Crystal & Symmetry & System & Functional & Remark & Result \\
\hline
NaNO2 (sodium nitrite) & Imm2 & carbon-on-nitrogen substitution (C(N)), 25% C & SCAN & - & net magnetic moment of the simulation cell (spin only) 1 μ_B; largest single-site spin moment (m_max) 0.288 μ_B \\
Hf2SnSiO8 & I-4m2 & neutral hafnium-site vacancy (V(Hf)) (4-fold site), 24-atom cell & DFT (PBEsol) & - & net magnetic moment of the simulation cell (spin only) 4 μ_B; largest single-site spin moment (m_max) 0.532 μ_B \\
ScInGa2O6 & P-3m1 & phosphorus-on-oxygen substitution (P(O)) (next to 1 Ga and 3 Sc), 1 in 18 & DFT (PBE) & - & net magnetic moment of the simulation cell (spin only) 1 μ_B; largest single-site spin moment (m_max) 0.305 μ_B \\
CdCl2 (cadmium chloride) & - & neutral chlorine-site vacancy (V(Cl)) in a sheet, 36-atom cell & DFT (PBEsol) & - & net magnetic moment of the simulation cell (spin only) 1 μ_B; largest single-site spin moment (m_max) 0.064 μ_B \\
Zn2Sn3O8 & P63mc & phosphorus-on-oxygen substitution (P(O)) (next to 3 Sn), 1 in 16 & MS2 & - & net magnetic moment of the simulation cell (spin only) 1 μ_B; largest single-site spin moment (m_max) 0.280 μ_B \\
PbF4 (lead tetrafluoride) & I4/mmm & neutral fluorine-site vacancy (V(F)) (1-fold site), 25-atom cell & PBE+D3(BJ) & - & net magnetic moment of the simulation cell (spin only) 0.926 μ_B; largest single-site spin moment (m_max) 0.192 μ_B \\
ordered In0.25Ga0.75N & P3m1 & carbon-on-nitrogen substitution (C(N)) (site 3 of 4), 25% C & DFT (PBEsol) & doubtful & net magnetic moment of the simulation cell (spin only) 0.190 μ_B; largest single-site spin moment (m_max) 0.075 μ_B \\
ScGaAl2O6 & R3 & germanium-on-gallium substitution (Ge(Ga)), 1 in 4 & DFT-LDA & - & net magnetic moment of the simulation cell (spin only) 0.961 μ_B; largest single-site spin moment (m_max) 0.229 μ_B \\
4H-germanium carbide & - & neutral germanium-site vacancy (V(Ge)) (site 1 of 2), under -2% of biaxial strain in the (0001) plane, 32-atom cell & MS2 & doubtful: the moment doesn't fit the electron count, so bands are partly filled on this k-mesh & net magnetic moment of the simulation cell (spin only) 0.500 μ_B; largest single-site spin moment (m_max) 0.203 μ_B \\
MgZnSiO4 & Imma & neutral zinc-site vacancy (V(Zn)), 28-atom cell & r2SCAN+D4 & - & net magnetic moment of the simulation cell (spin only) 2 μ_B; largest single-site spin moment (m_max) 0.201 μ_B \\
Sr2H2ClBr & P4mm & neutral bromine self-interstitial (Br(i)), 24-atom cell & PBE+D3(BJ) & doubtful & net magnetic moment of the simulation cell (spin only) 0.000 μ_B; largest single-site spin moment (m_max) 0.000 μ_B \\
Ba2ZrTiO6 & Pmm2 & neutral titanium-site vacancy (V(Ti)), 40-atom cell & DFT (PBEsol) & - & net magnetic moment of the simulation cell (spin only) 4 μ_B; largest single-site spin moment (m_max) 0.643 μ_B \\
Mg4SnSiO8 & F-43m & neutral magnesium-site vacancy (V(Mg)), 28-atom cell & revTPSS & - & net magnetic moment of the simulation cell (spin only) 2 μ_B; largest single-site spin moment (m_max) 0.415 μ_B \\
CaPdBr6 & R-3 & iridium-on-palladium substitution (Ir(Pd)), 1 in 4 & DFT (PBEsol) & - & net magnetic moment of the simulation cell (spin only) 0.998 μ_B; largest single-site spin moment (m_max) 0.431 μ_B \\
K3B2Ta2NbO12 & Amm2 & neutral O vacancy (site 4 of 7), 40-atom cell & SCAN & - & net magnetic moment of the simulation cell (spin only) 2 μ_B; largest single-site spin moment (m_max) 0.552 μ_B \\
Hf3ZrO8 & I-42m & neutral Li interstitial, 24-atom cell & DFT-LDA & - & net magnetic moment of the simulation cell (spin only) 1 μ_B; largest single-site spin moment (m_max) 0.476 μ_B \\
GeSi2N4 & Pm & carbon-on-nitrogen substitution (C(N)) (site 2 of 8), 6.25% C & DFT (PBEsol) & - & net magnetic moment of the simulation cell (spin only) 1 μ_B; largest single-site spin moment (m_max) 0.355 μ_B \\
zinc-blende InSb & F-43m & neutral In-on-Sb antisite, 32-atom cell & DFT (PBE) & doubtful: the moment doesn't fit the electron count, so bands are partly filled on this k-mesh & net magnetic moment of the simulation cell (spin only) 0.960 μ_B; largest single-site spin moment (m_max) 0.203 μ_B \\
ordered Ga0.75Al0.25N & P3m1 & neutral gallium-site vacancy (V(Ga)) (site 2 of 3), 32-atom cell & WC & doubtful: the moment doesn't fit the electron count, so bands are partly filled on this k-mesh & net magnetic moment of the simulation cell (spin only) 2.845 μ_B; largest single-site spin moment (m_max) 0.575 μ_B \\
AlGaP2 & P3m1 & neutral P vacancy (next to 1 Al and 3 Ga), 32-atom cell & DFT (PBE) & doubtful: the moment doesn't fit the electron count, so bands are partly filled on this k-mesh & net magnetic moment of the simulation cell (spin only) 0.558 μ_B; largest single-site spin moment (m_max) 0.051 μ_B \\
Ba2LaTaO6 & C2/m & neutral Ta interstitial, 30-atom cell & SCAN & doubtful & net magnetic moment of the simulation cell (spin only) 3 μ_B; largest single-site spin moment (m_max) 1.430 μ_B \\
ordered Al1.5In0.5O3 & R3 & neutral aluminum self-interstitial (Al(i)), 40-atom cell & vdW-DF-cx & doubtful & net magnetic moment of the simulation cell (spin only) 0.299 μ_B; largest single-site spin moment (m_max) 0.031 μ_B \\
In4TeSeS2 & P3m1 & arsenic-on-selenium substitution (As(Se)), under -1.5% of biaxial strain in the (0001) plane (on the ordered crystal's own axes), 1 in 4 & r2SCAN meta-GGA & doubtful: the moment doesn't fit the electron count, so bands are partly filled on this k-mesh & net magnetic moment of the simulation cell (spin only) 0.625 μ_B; largest single-site spin moment (m_max) 0.070 μ_B \\
ordered Ge0.5Si2.5N4 & I-4 & oxygen-on-nitrogen substitution (O(N)) (next to 1 Ge and 2 Si), 1 in 16 & r2SCAN meta-GGA & - & net magnetic moment of the simulation cell (spin only) 1 μ_B; largest single-site spin moment (m_max) 0.244 μ_B \\
Y2ScInN4 & I-4m2 & carbon-on-nitrogen substitution (C(N)) (next to 1 In, 2 Sc and 3 Y), 1 in 16 & r2SCAN meta-GGA & doubtful & net magnetic moment of the simulation cell (spin only) 0.407 μ_B; largest single-site spin moment (m_max) 0.133 μ_B \\
BaCaGa4O8 & Imm2 & neutral gallium-site vacancy (V(Ga)), 28-atom cell & DFT-LDA & - & net magnetic moment of the simulation cell (spin only) 3 μ_B; largest single-site spin moment (m_max) 0.380 μ_B \\
ordered Mg0.25Zn0.75O & Cm & manganese-on-zinc substitution (Mn(Zn)) (site 1 of 3), under -2.4% of biaxial strain in the (11-20) plane, 1 in 12 & PBE+U & - & net magnetic moment of the simulation cell (spin only) 5.001 μ_B; largest single-site spin moment (m_max) 4.548 μ_B \\
Li3MnO2F2 & Cmmm & Pt substituting for Mn, 1 in 4 & revTPSS & - & net magnetic moment of the simulation cell (spin only) 3 μ_B; largest single-site spin moment (m_max) 3.499 μ_B \\
KCl (potassium chloride) & - & neutral potassium-site vacancy (V(K)), 32-atom cell & B3LYP & doubtful & net magnetic moment of the simulation cell (spin only) 1 μ_B \\
2H-tungsten diselenide & - & neutral tungsten-site vacancy (V(W)), 24-atom cell & DFT-LDA & doubtful & net magnetic moment of the simulation cell (spin only) 0.002 μ_B; largest single-site spin moment (m_max) 0.000 μ_B \\
SrTiO3 (STO) & P4/mbm & fluorine-on-oxygen substitution (F(O)) (site 2 of 2), 1 in 18 & DFT (PBEsol) & doubtful & net magnetic moment of the simulation cell (spin only) 0.132 μ_B; largest single-site spin moment (m_max) 0.030 μ_B \\
Na3TaS4 (sodium tetrathiotantalate) & P-43m & neutral tantalum-site vacancy (V(Ta)), 32-atom cell & DFT (PBEsol) & - & net magnetic moment of the simulation cell (spin only) 5 μ_B; largest single-site spin moment (m_max) 0.705 μ_B \\